First-principles data

FeScF5 (C2/c) | PBEsol, on the structure from r2SCAN+U, of the electrons alone, at long wavelengths | n (PBEsol): 1.664 | birefringence at the GGA-PBEsol level: 0.033
trigonal Au3GdO6 (P-3m1) | PBEsol, on the structure from r2SCAN, of the electrons alone, at long wavelengths | n (PBEsol): 2.556 | birefringence at the GGA-PBEsol level: 0.571